| crystal | case | method | remark | EB, positive when bound, relative to interstitial F 4.7 Å deep in amorphous HfO₂, EF = E_CBM of amorphous HfO₂ [eV] |
|---|---|---|---|---|
| V_O + F near the interface of a-HfO₂ on a-SiO₂ | 5.5 Å into the a-HfO₂ from interface 1 | r2SCAN | one site in one model; not checked against measurements | -0.13 |